Computed values

At the r2SCAN+rVV10 level, NaSrBi2 (space group P4/nmm) shows a total magnetic moment per atom of 0.00 Bohr magnetons per atom.
According to r2SCAN+rVV10, Ag₂HgS₂ (space group C2/m) has a total magnetic moment per atom of 0.00 Bohr magnetons per atom.
According to DFT-r2SCAN, the (20-1) surface of Dy3U2Ru4 (space group C2/m) has a WF of 2.88 eV.
According to r2SCAN+rVV10, CrGa31Sb24As8 (space group Cm) has an E_f of -0.23 eV atom⁻¹.
According to r2SCAN, against HSE06's band edges, La on Ru's site in Ru2SeS3 (space group P21) has an ionisation energy of the defect's deepest level with respect to the closer band edge of 0.69 eV.
At the DFT-r2SCAN level, YHf₃N (space group Pmn2₁) shows a total magnetic moment per atom of 0.00 Bohr magnetons per atom.
At the DFT-r2SCAN level, a Bᵢ center in ZrPd₆Bi (space group P4/mmm) shows a binding energy (BE) of one additional B atom of -0.30 eV, a volume change on inserting one B atom of 11.3 Å³ and a change in total cell magnetisation on addition of one boron atom of 0.00 Bohr magnetons.
At the DFT-r2SCAN level, the (061) surface of Hf6Zr3O (space group Cmc21) shows a specific surface energy of 1.94 J/m^2.
According to DFT-r2SCAN, a NaCl-type ScO(311) slab has a specific surface energy of 1.19 J/m^2.
According to r2SCAN+U, a MnB₂O₄(102) slab (space group Pbcn) has a specific surface energy of 0.57 J/m^2.
According to r2SCAN+rVV10, TiGe₂O₆ (space group C2/c) has a total magnetic moment per atom of 0.00 Bohr magnetons per atom.
According to DD-RSH-CAM, NaSi₂N₃ (space group Cmc2₁) has a calculated band gap Eg of 6.78 eV.
According to DFT (LDA), Sc₄HfN₅ (space group Immm) has a bulk modulus of 243 GPa.
At the DFT-HSE06 level, Ba3WN4 (space group Pbca) shows a calculated minimum direct band gap of 2.93 eV and a calculated band gap with SOC of 2.92 eV.
At the DFT-r2SCAN level, a PtSi₆₄(12-32) slab (space group R-3m) shows a specific surface energy of 1.44 J/m^2.
According to DFT-r2SCAN, SrCu₂Zn₃ (space group P6/mmm) has an RMS Fermi velocity vF,rms of 7.55 10⁵ m/s, a Drude plasma frequency for E ∥ a of 5.87 eV, an ωp,b of 5.87 eV and an intraband plasma frequency for c-axis polarisation of 8.12 eV.